| Compound | Symmetry | Case | Theory | Result |
|---|---|---|---|---|
| Be5Ti | P6/mmm, no. 191 | on the lattice of Be5Zr | WC+SOC | density of states within about 0.2 eV of the Fermi energy 0.355 states/eV per atom |
| TiAg2 | P4/nmm | - | HISS | density of states within about 0.2 eV of the Fermi energy 0.407 states/eV per atom |
| Ir2CoAl3 | P-3m1, no. 164 | - | DFT-HSE06 | density of states within about 0.2 eV of the Fermi energy 0.208 states/eV per atom |
| NiAs-type SnCu | P63/mmc, no. 194 | +1% biaxial strain in the (0001) plane | MS-B86bl | density of states within about 0.2 eV of the Fermi energy 0.326 states/eV per atom; mean Fermi speed 11.79 10⁵ m/s; energy difference ΔE with respect to the unstrained lattice 1.173 meV per atom; mean in-plane stress σ∥ (positive = tensile) 1.668 GPa |